Relaxed structures from a DFT study of V on Si's site at the C core of the 90° Shockley partial in SiC (F-43m)

They can include metastable forms and reference structures, such as a clean host or a free molecule. Learned potentials proposed many of the starting structures, and made any amorphous part.

The defect in the dipole's cell (C288Si287V, charge -1, net moment 2 μB), relaxed in r2SCAN:
576
Lattice="15.0888 -15.1411 0.0158 16.9147 15.1411 -0.0209 0 0 12.3218" pbc="T T T"
C 15.709 -12.927 0.015
Si 17.455 -12.287 0.015
C 12.053 -10.415 0.016
C 17.394 -10.399 0.01
Si 13.833 -9.782 0.015
C 8.441 -7.873 0.016
C 13.823 -7.883 0.009
Si 15.606 -7.256 0.007
Si 10.241 -7.239 0.007
C 15.644 -5.364 0.005
C 20.921 -5.388 0.003
Si 22.693 -4.794 0.017
Si 6.601 -4.693 0.013
Si 12.09 -4.714 0.003
Si 17.431 -4.736 0.002
C 22.734 -2.917 0.014
C 27.845 -2.923 0.001
C 6.526 -2.801 0.008
C 12.195 -2.822 0.001
Si 2.877 -2.196 0.013
Si 14.033 -2.197 0.002
C 2.625 -0.309 0.032
C 14.293 -0.314 0.002
Si 0.818 0.32 0.006
Si 6.052 0.361 0.019
C 16.277 2.211 -0.004
C 27.264 2.165 0.009
Si 18.08 2.841 -0.007
Si 29.04 2.824 0.005
Si 12.824 2.899 -0.001
C 18.154 4.732 -0.001
C 23.548 4.683 0.027
C 12.868 4.764 0.004
Si 25.351 5.338 0.007
Si 14.63 5.379 0.001
Si 19.952 5.353 0.004
C 9.34 7.24 -0.006
C 14.637 7.254 0.004
C 19.968 7.252 0.003
Si 11.104 7.853 0.016
Si 16.402 7.886 -0.002
Si 21.757 7.888 0.008
C 11.081 9.713 0.041
C 16.367 9.769 -0.006
C 21.733 9.79 -0.001
Si 12.828 10.357 0.002
Si 18.129 10.408 -0.006
C 18.036 12.295 -0.014
Si 14.467 12.905 -0.009
Si 24.496 -2.337 0.146
Si 10.914 0.502 0.138
Si 23.547 2.753 0.063
C 24.984 -0.528 0.526
C 26.455 -0.526 1.191
Si 8.814 0.506 1.167
C 9.411 -2.73 1.45
C 20.031 -10.369 1.531
C 11.13 -7.881 1.55
C 16.491 -7.886 1.547
C 21.775 -7.885 1.536
Si 18.26 -7.253 1.544
Si 23.546 -7.295 1.547
C 12.967 -5.35 1.549
C 18.291 -5.371 1.542
C 7.55 -5.293 1.549
Si 20.066 -4.756 1.543
Si 9.368 -4.659 1.51
Si 14.772 -4.73 1.547
C 20.146 -2.872 1.537
C 14.879 -2.836 1.547
Si 21.921 -2.275 1.548
Si 26.942 -2.312 1.534
Si 11.338 -2.15 1.527
Si 16.696 -2.205 1.538
C 22.16 -0.385 1.487
C 16.935 -0.319 1.524
Si 18.762 0.309 1.496
Si 30.184 0.299 1.538
C 3.261 2.228 1.537
C 13.647 2.22 1.54
C 18.96 2.198 1.526
C 8.449 2.319 1.466
Si 20.797 2.802 1.532
Si 4.981 2.902 1.519
Si 10.2 2.948 1.524
Si 15.426 2.85 1.539
C 15.496 4.736 1.54
C 20.847 4.708 1.542
C 26.237 4.685 1.534
C 10.22 4.795 1.537
Si 6.696 5.401 1.507
Si 11.99 5.383 1.542
Si 17.276 5.367 1.539
C 17.292 7.257 1.54
Si 13.748 7.876 1.545
Si 19.073 7.89 1.541
C 13.715 9.75 1.545
C 19.043 9.786 1.537
Si 15.466 10.393 1.534
Si 20.822 10.431 1.537
C 15.381 12.266 1.521
Si 17.113 12.929 1.524
C 16.911 14.819 1.511
C 13.046 -12.941 1.559
Si 14.805 -12.302 1.559
C 14.738 -10.408 1.553
Si 11.129 -9.804 1.56
Si 16.503 -9.775 1.55
Si 12.929 -7.253 1.551
Si 7.546 -7.228 1.561
C 23.539 -5.45 1.554
Si 25.288 -4.836 1.617
C 3.828 -2.813 1.558
Si 5.611 -2.143 1.571
C 5.34 -0.256 1.615
C 11.757 -0.298 1.589
Si 3.482 0.342 1.567
Si 13.5 0.329 1.558
C 24.381 2.104 1.649
Si 26.272 2.732 1.574
Si 22.657 5.326 1.568
C 11.989 7.244 1.553
C 22.668 7.253 1.55
C 25.246 -3.001 1.697
Si 23.923 0.224 1.844
C 9.093 -0.275 2.894
V 27.402 0.234 2.873
Si 8.601 -2.102 3.023
C 29.42 -0.385 3.048
Si 21.341 0.267 3.014
Si 7.578 2.948 3.015
C 7.581 4.802 3.042
C 15.715 -12.93 3.095
Si 17.461 -12.29 3.096
C 12.059 -10.41 3.095
C 17.395 -10.404 3.089
Si 13.832 -9.781 3.092
Si 19.148 -9.762 3.082
C 8.441 -7.876 3.099
C 13.827 -7.882 3.089
C 19.132 -7.889 3.082
Si 15.608 -7.256 3.086
Si 20.895 -7.275 3.079
Si 10.237 -7.228 3.087
C 15.647 -5.365 3.084
C 20.904 -5.418 3.082
C 10.257 -5.298 3.073
Si 22.671 -4.845 3.087
Si 12.081 -4.703 3.088
Si 17.432 -4.735 3.082
Si 6.653 -4.635 3.096
C 22.677 -3.019 3.084
C 27.852 -2.878 3.091
C 12.165 -2.803 3.096
C 17.534 -2.848 3.079
C 6.648 -2.667 3.094
Si 2.868 -2.198 3.092
Si 14.024 -2.19 3.09
Si 19.325 -2.224 3.075
C 2.631 -0.308 3.091
C 14.296 -0.307 3.11
C 19.543 -0.336 3.055
Si 0.824 0.316 3.078
Si 10.864 0.348 3.091
Si 16.104 0.323 3.083
C 11.015 2.238 3.059
C 16.285 2.211 3.076
C 21.657 2.156 3.094
C 27.219 2.275 3.093
C 5.823 2.352 3.07
Si 18.088 2.84 3.071
Si 29.007 2.813 3.076
Si 12.79 2.856 3.075
C 12.847 4.735 3.081
C 18.16 4.734 3.077
C 23.547 4.681 3.128
Si 25.355 5.333 3.09
Si 9.343 5.401 3.072
Si 14.619 5.364 3.08
Si 19.958 5.357 3.081
C 14.63 7.244 3.083
C 9.34 7.253 3.08
C 19.978 7.263 3.08
Si 11.109 7.853 3.098
Si 16.398 7.882 3.08
Si 21.773 7.905 3.086
C 11.092 9.704 3.122
C 16.363 9.766 3.077
C 21.764 9.83 3.077
Si 12.827 10.376 3.086
Si 18.125 10.406 3.076
C 18.03 12.293 3.068
Si 14.496 12.915 3.065
Si 6.015 0.501 3.217
Si 23.54 2.75 3.185
Si 24.362 -2.344 3.258
C 23.851 -0.511 3.724
Si 8.107 0.511 4.252
C 22.306 -0.502 4.398
C 13.04 -12.942 4.633
Si 14.803 -12.305 4.634
C 14.736 -10.409 4.633
C 20.03 -10.364 4.631
Si 11.148 -9.778 4.633
Si 16.502 -9.776 4.63
C 11.141 -7.866 4.627
C 16.489 -7.888 4.627
C 21.779 -7.881 4.619
Si 18.259 -7.256 4.623
Si 23.548 -7.282 4.635
Si 7.544 -7.228 4.64
Si 12.935 -7.247 4.627
C 18.288 -5.376 4.623
C 23.546 -5.429 4.64
C 7.55 -5.296 4.635
C 12.972 -5.349 4.623
Si 20.062 -4.767 4.62
Si 9.365 -4.661 4.625
Si 14.775 -4.729 4.624
C 20.136 -2.893 4.617
C 3.81 -2.832 4.627
C 14.885 -2.84 4.623
C 9.403 -2.732 4.621
Si 21.91 -2.328 4.605
Si 16.698 -2.205 4.619
Si 26.966 -2.25 4.633
Si 5.576 -2.144 4.631
C 26.732 -0.395 4.61
C 16.936 -0.319 4.619
Si 13.436 0.341 4.646
Si 18.74 0.314 4.599
Si 30.176 0.298 4.581
C 3.255 2.228 4.626
C 13.636 2.222 4.619
C 18.947 2.204 4.615
C 8.439 2.321 4.55
Si 15.423 2.847 4.615
Si 20.776 2.818 4.618
Si 26.341 2.829 4.638
Si 4.978 2.909 4.622
Si 10.195 2.903 4.597
C 15.493 4.734 4.619
C 20.84 4.72 4.626
C 26.27 4.738 4.639
C 10.216 4.768 4.607
Si 22.65 5.34 4.648
Si 6.699 5.4 4.593
Si 11.984 5.373 4.623
Si 17.276 5.364 4.618
C 11.988 7.237 4.634
C 17.291 7.253 4.619
C 22.665 7.26 4.631
Si 13.748 7.873 4.623
Si 19.071 7.886 4.62
C 13.716 9.746 4.622
C 19.039 9.778 4.615
Si 15.467 10.393 4.62
Si 20.816 10.422 4.616
C 15.382 12.269 4.615
Si 17.116 12.931 4.611
C 16.921 14.822 4.609
Si 25.304 -4.82 4.677
C 25.283 -2.973 4.731
Si 11.295 -2.152 4.651
C 5.167 -0.282 4.685
C 11.575 -0.268 4.694
Si 3.42 0.333 4.651
C 24.556 2.147 4.744
Si 25.004 0.263 4.95
C 7.828 -0.282 5.962
Si 21.512 0.26 6.039
Si 19.337 -2.221 6.148
Si 8.32 -2.136 6.095
C 19.63 -0.339 6.098
C 29.373 -0.341 6.142
Si 16.092 0.323 6.15
Si 27.572 0.268 6.088
C 21.687 2.159 6.135
C 5.875 2.257 6.147
Si 7.588 2.935 6.103
C 7.58 4.79 6.128
Si 9.345 5.388 6.146
Si 14.475 12.908 6.147
C 15.712 -12.927 6.178
Si 17.458 -12.286 6.177
C 12.054 -10.412 6.176
C 17.396 -10.397 6.171
Si 13.835 -9.78 6.173
Si 19.148 -9.743 6.164
C 8.44 -7.869 6.184
C 13.824 -7.882 6.169
C 19.138 -7.87 6.163
Si 15.607 -7.255 6.167
Si 20.907 -7.254 6.16
Si 10.241 -7.237 6.167
C 15.645 -5.363 6.166
C 20.928 -5.382 6.164
C 10.272 -5.323 6.153
Si 22.703 -4.785 6.178
Si 6.601 -4.692 6.175
Si 12.09 -4.714 6.163
Si 17.432 -4.735 6.162
C 22.754 -2.901 6.179
C 27.85 -2.919 6.169
C 6.526 -2.801 6.17
C 12.195 -2.821 6.162
C 17.537 -2.845 6.159
Si 2.878 -2.196 6.178
Si 14.033 -2.197 6.162
C 2.629 -0.309 6.204
C 14.293 -0.313 6.163
Si 0.824 0.32 6.177
Si 6.052 0.362 6.18
C 16.277 2.211 6.157
C 27.266 2.168 6.177
C 11.072 2.347 6.153
Si 18.08 2.842 6.153
Si 23.546 2.757 6.223
Si 29.042 2.827 6.159
Si 12.824 2.9 6.159
C 18.154 4.732 6.16
C 23.547 4.687 6.192
C 12.868 4.765 6.164
Si 25.35 5.343 6.172
Si 14.63 5.379 6.161
Si 19.952 5.354 6.165
C 9.341 7.241 6.155
C 14.637 7.255 6.164
C 19.968 7.253 6.164
Si 11.106 7.854 6.176
Si 16.403 7.886 6.161
Si 21.757 7.888 6.169
C 11.083 9.714 6.202
C 16.367 9.768 6.161
C 21.733 9.79 6.159
Si 12.83 10.36 6.163
Si 18.13 10.407 6.157
C 18.038 12.294 6.154
Si 24.528 -2.318 6.323
Si 10.914 0.502 6.299
C 25.051 -0.499 6.776
Si 8.814 0.506 7.328
C 26.587 -0.488 7.49
C 9.411 -2.729 7.611
C 22.161 -0.382 7.639
C 8.45 2.319 7.627
C 13.054 -12.935 7.716
Si 14.813 -12.298 7.717
C 14.739 -10.406 7.713
C 20.032 -10.367 7.692
Si 11.13 -9.804 7.716
Si 16.505 -9.773 7.71
C 11.13 -7.884 7.711
C 16.491 -7.885 7.707
C 21.777 -7.883 7.697
Si 12.929 -7.254 7.71
Si 18.261 -7.252 7.704
Si 23.547 -7.293 7.708
Si 7.544 -7.225 7.724
C 12.966 -5.351 7.709
C 18.292 -5.37 7.703
C 23.543 -5.447 7.715
C 7.55 -5.291 7.712
Si 20.067 -4.754 7.703
Si 9.368 -4.658 7.671
Si 14.771 -4.73 7.707
C 20.148 -2.87 7.696
C 3.829 -2.814 7.721
C 14.878 -2.836 7.708
Si 21.924 -2.272 7.706
Si 26.968 -2.324 7.713
Si 11.338 -2.15 7.688
Si 16.695 -2.205 7.698
Si 5.612 -2.143 7.733
C 11.757 -0.298 7.75
C 16.934 -0.318 7.685
Si 3.486 0.343 7.732
Si 13.5 0.329 7.719
Si 18.76 0.31 7.655
Si 30.177 0.309 7.682
C 3.263 2.229 7.699
C 13.647 2.22 7.7
C 18.959 2.198 7.687
Si 26.271 2.73 7.714
Si 20.795 2.803 7.691
Si 4.983 2.904 7.68
Si 10.201 2.948 7.685
Si 15.425 2.85 7.699
C 15.496 4.736 7.701
C 20.846 4.709 7.703
C 26.241 4.674 7.705
C 10.22 4.795 7.698
Si 22.654 5.33 7.728
Si 6.697 5.402 7.668
Si 11.99 5.382 7.703
Si 17.276 5.367 7.701
C 11.99 7.243 7.714
C 17.292 7.256 7.702
C 22.667 7.255 7.712
Si 13.749 7.874 7.706
Si 19.073 7.89 7.702
C 13.716 9.747 7.707
C 19.044 9.785 7.7
Si 15.465 10.395 7.699
Si 20.823 10.431 7.699
C 15.374 12.278 7.69
Si 17.111 12.929 7.69
C 16.895 14.82 7.689
Si 25.294 -4.838 7.78
C 5.343 -0.256 7.779
C 24.38 2.111 7.816
C 25.265 -2.998 7.867
Si 23.911 0.233 8.022
C 9.093 -0.275 9.055
Si 27.396 0.266 9.118
Si 19.149 -9.762 9.243
C 13.823 -7.887 9.249
C 19.131 -7.889 9.243
Si 15.606 -7.258 9.247
Si 20.895 -7.275 9.239
Si 10.236 -7.231 9.248
C 15.645 -5.367 9.245
C 20.902 -5.418 9.243
C 10.257 -5.3 9.234
Si 22.67 -4.847 9.247
Si 12.081 -4.704 9.249
Si 17.43 -4.736 9.242
C 22.673 -3.022 9.242
C 17.532 -2.849 9.238
Si 19.323 -2.225 9.233
Si 8.601 -2.102 9.184
C 19.542 -0.337 9.213
C 29.279 -0.336 9.182
Si 0.822 0.321 9.24
Si 16.104 0.323 9.244
Si 21.337 0.267 9.172
C 11.015 2.238 9.22
C 16.284 2.211 9.237
C 27.242 2.167 9.23
C 5.824 2.352 9.231
Si 18.087 2.839 9.232
Si 29.032 2.816 9.228
Si 7.579 2.947 9.176
Si 12.79 2.855 9.236
C 12.847 4.735 9.242
C 18.159 4.733 9.238
C 7.581 4.801 9.203
Si 9.343 5.4 9.233
Si 14.619 5.363 9.241
Si 19.958 5.356 9.243
C 14.63 7.242 9.244
C 9.339 7.251 9.24
C 19.978 7.263 9.242
Si 16.398 7.882 9.241
Si 21.772 7.905 9.248
C 16.362 9.768 9.239
C 21.764 9.83 9.239
Si 18.126 10.406 9.237
C 18.029 12.294 9.231
Si 14.464 12.917 9.221
C 15.716 -12.927 9.256
Si 17.464 -12.288 9.258
C 12.05 -10.421 9.255
C 17.395 -10.403 9.25
Si 13.832 -9.784 9.252
C 8.441 -7.879 9.26
Si 6.653 -4.634 9.257
C 27.847 -2.904 9.261
C 12.165 -2.804 9.257
C 6.649 -2.667 9.255
Si 2.868 -2.198 9.254
Si 14.024 -2.191 9.251
C 2.627 -0.307 9.254
C 14.295 -0.307 9.271
Si 10.865 0.348 9.252
C 21.655 2.156 9.254
Si 23.533 2.759 9.343
C 23.544 4.685 9.289
Si 25.352 5.33 9.251
Si 11.109 7.847 9.259
C 11.092 9.697 9.285
Si 12.828 10.36 9.252
Si 24.356 -2.348 9.413
Si 6.018 0.502 9.379
C 23.831 -0.515 9.859
Si 8.108 0.512 10.413
C 22.298 -0.507 10.557
C 26.72 -0.378 10.687
Si 30.144 0.305 10.748
C 8.44 2.322 10.711
C 13.037 -12.94 10.792
Si 14.806 -12.304 10.795
C 14.733 -10.411 10.794
C 20.03 -10.364 10.792
Si 11.148 -9.784 10.797
Si 16.501 -9.777 10.791
C 11.139 -7.872 10.787
C 16.487 -7.889 10.788
C 21.777 -7.882 10.78
Si 18.257 -7.257 10.783
Si 23.547 -7.285 10.795
Si 7.543 -7.228 10.8
Si 12.934 -7.25 10.789
C 12.971 -5.352 10.784
C 18.285 -5.378 10.783
C 23.542 -5.432 10.801
C 7.549 -5.296 10.795
Si 20.058 -4.77 10.781
Si 25.3 -4.827 10.837
Si 9.365 -4.661 10.786
Si 14.774 -4.731 10.785
C 20.13 -2.896 10.776
C 3.811 -2.832 10.787
C 14.884 -2.841 10.784
C 9.404 -2.732 10.782
Si 21.902 -2.334 10.763
Si 26.956 -2.268 10.791
Si 11.295 -2.153 10.812
Si 16.697 -2.205 10.78
Si 5.577 -2.144 10.792
C 5.168 -0.282 10.844
C 16.937 -0.32 10.78
Si 3.423 0.334 10.81
Si 13.436 0.34 10.807
Si 18.741 0.313 10.761
C 3.255 2.229 10.787
C 13.636 2.222 10.78
C 18.947 2.203 10.776
Si 15.423 2.846 10.776
Si 20.776 2.817 10.78
Si 26.337 2.806 10.804
Si 4.978 2.909 10.783
Si 10.195 2.902 10.759
C 15.493 4.733 10.781
C 20.839 4.719 10.787
C 26.276 4.715 10.785
C 10.216 4.767 10.768
Si 22.648 5.34 10.811
Si 6.698 5.399 10.754
Si 11.984 5.371 10.785
Si 17.276 5.363 10.779
C 11.988 7.234 10.796
C 17.291 7.252 10.78
C 22.664 7.26 10.792
Si 13.749 7.867 10.785
Si 19.071 7.885 10.781
C 13.717 9.738 10.785
C 19.04 9.778 10.776
Si 15.463 10.396 10.778
Si 20.817 10.421 10.777
C 15.37 12.284 10.767
Si 17.109 12.931 10.768
C 16.888 14.822 10.753
C 25.273 -2.979 10.888
C 11.575 -0.268 10.855
C 24.552 2.141 10.894
Si 24.965 0.249 11.08
C 7.828 -0.283 12.123
Si 21.513 0.256 12.206
Si 27.538 0.262 12.236
Si 19.146 -9.745 12.325
C 19.135 -7.872 12.324
Si 20.904 -7.258 12.321
C 10.272 -5.325 12.313
C 17.536 -2.847 12.321
Si 19.336 -2.223 12.31
Si 8.32 -2.136 12.256
C 19.63 -0.341 12.26
C 29.347 -0.343 12.306
Si 16.093 0.322 12.311
C 21.688 2.155 12.295
C 5.875 2.256 12.307
C 11.072 2.347 12.314
Si 7.588 2.934 12.264
C 7.579 4.789 12.288
Si 9.344 5.387 12.307
